{"formula": "dissociation of adsorbed SiH₂I₂ into SiHI₂* and H* on the Ru/Si-terminated (110) surface of CsCl-type RuSi at a Cl precoverage of 7.2 nm⁻²", "case": "slab cell with a surface area of 0.97 nm²", "xc": "r2SCAN+rVV10//rev-vdW-DF2", "remark": "the same calculation in rev-vdW-DF2 missed its lab check on clean surfaces' barriers; the layer rearranges into a higher form than its reference, and a lower one may exist; an adsorbed state may be short-lived; the surface itself rearranges", "transition-state energy relative to the adsorbed reactant [eV]": 1.02}
{"formula": "H-elimination step cyclo[CH₂CH₂CH₂CH₂CH]* → cyclo[CH₂CH₂CH₂CHCH]* + H* on an Ir(100) slab", "xc": "RPBE//rev-vdW-DF2", "remark": "not checked against measurements", "ΔrE for separately adsorbed species [eV]": -0.45}